First-principles data

compound & theory & remark & E$_{elec}$(products) − E$_{elec}$(reactants) [eV] & ΔG at 200 °C with each gas at 1 bar [eV] & ΔG at 300 °C with each gas at 1 bar [eV] & ΔG at 400 °C with each gas at 1 bar [eV] \\
\hline
the reaction Ta(N(CH3)2)5(g) + 3 Al(CH3CH(CH2)CH3)3(g) → Al3Ta(s) + 9/2 CH3CH(CH3)CH3(g) + 9/2 CH3C(CH2)CH3(g) + 5 CH3NCH2(g) + 5/2 H2(g) & optB88-vdW//rev-vdW-DF2 & this method missed its lab check, putting depositions too far uphill & 6.45 & -3.64 & -5.51 & -7.36 \\